{"formula": "rhombohedral LaSc2RuO6", "sg": "R3", "xc": "PBEsol", "computed widest gap in the density of states around EF [eV]": 1.821, "computed HOMO-LUMO gap [eV]": 0.000}
{"formula": "LaYAl2O6", "sg": "R32", "case": "neutral Y-on-La antisite, 40-atom cell", "xc": "HSEsol", "computed widest gap in the density of states around EF [eV]": 6.302, "computed HOMO-LUMO gap [eV]": 6.302}
{"formula": "rhombohedral SnSc2Te4", "sg": "R-3m", "xc": "LDA", "computed widest gap in the density of states around EF [eV]": 0.306, "computed HOMO-LUMO gap [eV]": 0.306}
{"formula": "rhombohedral Pb4S2SeTe", "sg": "R3m", "case": "Te_S^{0} (site 2 of 2), simulation box of 32 atoms", "xc": "HSEsol", "computed widest gap in the density of states around EF [eV]": 0.809, "computed HOMO-LUMO gap [eV]": 0.809}
{"formula": "orthorhombic Ta2O5", "sg": "Cmmm", "xc": "PBE0@PBE", "computed widest gap in the density of states around EF [eV]": 4.675, "computed HOMO-LUMO gap [eV]": 4.675, "expt.": "Ta2O5 (phase not stated): band gap 4.0 eV"}
{"formula": "rhombohedral MgO", "sg": "R-3m", "case": "Li_i^{0}, 32-atom supercell at -2.4% (111) epitaxial strain", "xc": "HSE06", "remark": "doubtful: the moment doesn't fit the electron count, so bands are partly filled on this k-mesh", "computed widest gap in the density of states around EF [eV]": 6.082, "computed HOMO-LUMO gap [eV]": 0.000, "net spin magnetic moment per cell [μB]": 0.750, "maximum site-projected spin moment [μB]": 0.020, "expt.": "undoped MgO (Fm-3m): band gap 7.8 eV (direct)"}
{"formula": "WMoS3Te", "sg": "P3m1", "xc": "PBE+D3(BJ)", "computed widest gap in the density of states around EF [eV]": 0.258, "computed HOMO-LUMO gap [eV]": 0.258}
{"formula": "beta-Si3N4", "sg": "P63/m", "case": "In substituting for Si, 1 in 12", "xc": "PBEsol", "remark": "doubtful: the moment doesn't fit the electron count, so bands are partly filled on this k-mesh", "computed widest gap in the density of states around EF [eV]": 3.938, "computed HOMO-LUMO gap [eV]": 0.000, "expt.": "undoped Si3N4 (amorphous): band gap 5.0 eV (298 K)"}